DFT results

## a C dangling bond (backed by three Si) near the interface of SiO2 on the polar faces of 4H-SiC (model 2), 0.8 Å into the 4H-SiC from interface 2, the C face, (000-1), of 4H-SiC against SiO2, total charge 0, reaction: C• + H2 → C-H + H
r²SCAN results
remark: one path at one site in one model; the same calculation in HSE06 missed its lab check
forward barrier: 0.03 eV
reverse barrier: 0.21 eV
reaction energy (final less initial state): -0.17 eV